Calculated properties

Calculations on TiSn₃O₈ in Cmmm with r²SCAN (remark: without LO-TO splitting) yield a highest optical phonon frequency at Γ of 772 1/cm. With r2SCANh, we obtain for GaTa₃N₆ in Cmc2₁ (remark: without LO-TO splitting) a highest optical phonon frequency at Γ of 844 1/cm. Calculations on Li₅Al₃B₂Te₁₀ in I-4 with B3LYP (remark: without LO-TO splitting) yield a highest optical phonon frequency at Γ of 498 1/cm. With r²SCAN, we obtain for Sc₂(CN₂)₃ (scandium carbodiimide) in R-3c (remark: without LO-TO splitting) a highest optical phonon frequency at Γ of 2275 1/cm. With r²SCAN, we obtain for CaBeSiO4 in Cc (remark: without LO-TO splitting) a highest optical phonon frequency at Γ of 1037 1/cm. With r2SCAN+rVV10, we obtain for ordered W₀.₅Mo₀.₅S₄ in P1 (remark: without LO-TO splitting) a highest optical phonon frequency at Γ of 475 1/cm. Calculations on ZnAl₃GeN₅ in P1 with r²SCAN (remark: without LO-TO splitting) yield a highest optical phonon frequency at Γ of 762 1/cm. Calculations on HfP2O7 in P21 with r²SCAN (remark: without LO-TO splitting) yield a highest optical phonon frequency at Γ of 1271 1/cm. Calculations on LuB₃O₆ in Cc with r²SCAN (remark: without LO-TO splitting) yield a highest optical phonon frequency at Γ of 1466 1/cm. With r2SCANh, we obtain for Ag₃AsS₄ (silver thioarsenate) in Pmn2₁ (remark: without LO-TO splitting) a highest optical phonon frequency at Γ of 403 1/cm. Calculations on InO (indium monoxide) in I4/mmm with r2SCANh (remark: without LO-TO splitting) yield a highest optical phonon frequency at Γ of 539 1/cm. With HSE, we obtain for LaNb₃O₆ in P6₃22 (remark: without LO-TO splitting) a highest optical phonon frequency at Γ of 723 1/cm.